Ga3Al2N5 (space group R3m), neutral Al vacancy (site 2 of 2), 40-atom cell by HSEsol → theoretical E_LUMO − E_HOMO 1.245 eV, net μ_spin per cell 3 μB, maximum atom-resolved spin moment 0.561 μB
SrSbSe3, sheet by MS2 → E_vac − E_VBM 6.15 eV
Pt8GeSi7 (space group Pm), As replacing Si (As(Si)) (site 1 of 5), with 14.3% arsenic by r²SCAN → DOS within ~0.4 eV of EF 0.271 states/eV per atom
AgSbI4 (space group P3m1) by PBEsol+D3(BJ) (remark: doubtful: the average over energy may be far from the value at the Fermi level itself, and can even change the other way) → DOS within ~0.4 eV of EF 0.435 states/eV per atom
Ag2Cu3Se4 (space group P-43m) by PBEsol → DOS within ~0.4 eV of EF 0.628 states/eV per atom
GeSiO4 (space group P2_1/c), (001) surface, t_film = 9.4 Å by HSE06@PBE → theoretical lowest direct band-gap energy E_dir 4.495 eV
NiIn3 (space group C2/m) by PBE → atomic volume 21.9 Å3/atom
CdTe (cadmium telluride), (10-10) film, roughly 12 angstroms thick by PBE0@PBE → conduction band minimum below the vacuum level 3.63 eV
HfThSi2O8 (space group I-4m2) by MACE-MPA-0 (machine-learned potential) → ΔEf -3.40 eV atom⁻¹
ZnCoBr4, sheet by MS2 → magnetic moment 0.50 μB per atom
Zn2SeTe (space group R3m), (11-20) surface, t_film = 8.4 Å by LDA → surface energy per unit area 0.41 J/m^2
SiC (silicon carbide) (space group P6_3/mmc), (10-10) surface, t_film = 5.0 Å by PET-OMat-S (machine-learned potential) → surface energy per unit area 2.37 J/m^2; vs measured: SiC (phase not stated): mean surface energy 2.8 J/m² (ceramic)
NiS (space group P-3m1), neutral S-on-Ni antisite, 36-atom cell by PBE → average outward displacement of the defect's nearest neighbors 0.068 Å, largest displacement of a host atom 0.094 Å
MoW2O9 (space group Cmmm) by PBE+U (remark: doubtful) → hole effective mass (harmonic mean over directions) 1.933 m₀
TiNiGe2 (space group Pmn2_1) by MACE-MPA-0 (machine-learned potential) (remark: without LO-TO splitting) → highest optical phonon frequency at Γ 246 cm^-1
HfZr7N8 (space group C2/m), C replacing N (C(N)) (site 3 of 3), with 6.25% carbon by LDA → DOS within ~0.4 eV of EF 0.306 states/eV per atom